When Ti₂Pd₂GeSi [R3m] (+2.4% biaxial strain in (0001), no Poisson relaxation) is calculated with r2SCAN (remark: doubtful), the static permittivity is 26.2.
We ran PET-MAD-S 1.6 (machine-learned potential) on Sc₂InN₃ [P-3m1] (ε_biax = -2.4% in the (0001) plane) and found that its volume is 11.3 Å³ per atom.
We ran HSE06 on Ba2SrZnS4 [P2/m] and found that its computed band gap is 2.56 eV.
We ran r2SCAN on BaY2O4 [Cmcm] and found that its density is 5.691 g/cm³, its mean distance to the nearest neighbour is 2.312 Å, its lattice constant a is 3.429 Å, its lattice constant b is 11.31 Å, its lattice constant c is 11.41 Å and its mean distance from the Y site to its 6 nearest neighbours is 2.316 Å.